Computed values

[RPBE ΔSCF on r2SCAN+rVV10 geometries] bare Co(0001), surface Co atom (bonded to 9 Co, and to Cl of the adsorbate; 0.1 Å above the adsorbate-free surface's top heavy atom; one of 7 alike) beside the adsorbed product of the step MoCl4* → MoCl3* + Cl* (earlier: MoCl5 dissociates at its bond to Cl), coverage 1.19 per nm² (remark: its lab check passed, but had no case like this; its calibration, in a metal, may not carry over; the product may have lower forms; about the mean of a spin-split line): Co 2p3/2 core-electron binding energy (CEBE) from EF on a scale anchored to one measured line = 778.08 eV